DFT results

Calculations on O interstitial near the o-Hf0.5Zr0.5O2(100)/a-Al2O3 interface (4.4 Å inside a-Al2O3 from interface 1, Al coordination number 3 (q = 0) and 3 (q = -2)) with TASK (remark: one site in one model; the defect moves or rebonds away from this site; not converged with the cell's size; its depth differs with its charge; the same calculation in HSE06 missed its lab check) yield a Fermi energy, from the orthorhombic Hf0.5Zr0.5O2 VBM, at which charge states 0 and -2 are equally stable of 1.84 eV.